| Compound | Space group | Case | Functional | Mean atomic volume [Å3/atom] |
|---|---|---|---|---|
| barium cadmium tin hydride Ba2CdSnH8 | No. 99 | biaxial ε∥ = -3%, (001) plane | PBE+D3(BJ) | 14.1 |
| GeSi5 | No. 119 | - | DFT (PBE) | 21.0 |